Computed values

Crystal; Case; Theory; Remark; Net Ni growth per cycle (400 °C) [atoms/nm²]
thermal ALD of Ni on Ni(111) from Ni(tmeda)Cl2, then HCHO; doses: 10 Pa for 2 s then 100 Pa for 10 s, with 5 s purges, tmeda: tetramethylethylenediamine; a mean-field microkinetic model on RPBE//rev-vdW-DF2 (worse than guessing on published processes); "this model missed its lab check; the model has no sink for the precursor's carbon, so any that stays limits growth; the precursor may be bound too weakly, as this method favours another spin; unlimited, CVD-like growth from an endless supply of gas, with solid C favoured"; 2.0